TaV3Ru4 (Im-3m)
functional: r2SCAN meta-GGA
net magnetic moment μ: 0.4 Bohr magnetons per atom

AsF5 (10-12) surface (P6_3/mmc, no. 194)
functional: r2SCAN+rVV10
E_surf: 0.1 J/m²

ReBeN3 (C2/m, no. 12)
functional: HSE06 hybrid DFT
theoretical direct gap Eg^dir: 1.52 eV

ZnGeO2 (Pca2_1, no. 29)
functional: r2SCAN meta-GGA
net magnetic moment μ: 0.0 Bohr magnetons per atom

Zr2Cd3CaNa4O10 (C2/m, no. 12)
functional: HSE06 hybrid DFT
average volume per atom: 13 Å³/atom

BiIr2Sc5 (I4/mcm, no. 140)
functional: r2SCAN meta-GGA
elastic shear modulus: 18 GPa
modulus of elasticity: 50 GPa

SnHfBaTe5 (P-1, no. 2)
functional: r2SCAN meta-GGA
net magnetic moment μ: 0.0 Bohr magnetons per atom

TaON (Pca2_1, no. 29)
functional: HSE06 hybrid DFT
modulus of elasticity (HSE06): 356 GPa
shear modulus (HSE06): 137 GPa
bulk modulus calculated with the HSE06 hybrid functional: 294 GPa
acoustic impedance: 73.4 MRayl

AuTi3Sb5 (P2_1/m, no. 11)
functional: r2SCAN+rVV10
density: 8.30 g cm⁻³
E_compound − E_competing phases: 110 meV per atom
cohesive energy per atom: 3.96 eV/atom
density of states at the Fermi level: 0.44 per eV per atom

Hf3CrN5 (P2_1/m, no. 11)
functional: r2SCAN meta-GGA
density: 10.02 g cm⁻³
E_compound − E_competing phases: 95 meV per atom
cohesive energy per atom: 6.72 eV/atom

MoSi2O7 (Pnc2, no. 30)
functional: r2SCAN+rVV10
average volume per atom: 15 Å³/atom

AgFeO4Se (P-1, no. 2)
functional: r2SCAN+U+rVV10
theoretical bandgap energy: 1.8 eV

Ga2SiO3 (Pnma, no. 62)
functional: r2SCAN meta-GGA
density: 3.70 g cm⁻³
E_compound − E_competing phases: 111 meV per atom
cohesive energy per atom: 5.13 eV/atom
density of states at the Fermi level: 0.04 per eV per atom

Nb8CoN9 (P-6m2, no. 187)
functional: GGA-PBEsol
density: 7.77 g cm⁻³
density of states at the Fermi level: 0.16 per eV per atom

Co8Si (I4/mmm)
functional: r2SCAN meta-GGA
elastic shear modulus: 88 GPa
modulus of elasticity: 230 GPa

Mg3MnScN4 (P21/c)
functional: r2SCAN meta-GGA
density: 3.53 g cm⁻³
E_compound − E_competing phases: 86 meV per atom
cohesive energy per atom: 4.57 eV/atom